Computed values

r2SCAN run on hexagonal TaN (tantalum nitride) in P-6m2, He trapped at a vacancy of N, He next to 2 N and 4 Ta finished: closest He-N contact = 2.08 angstrom, closest He-Ta contact = 2.13 angstrom, distance from He to the nearest ideal N lattice site (vacant) = 1.11 angstrom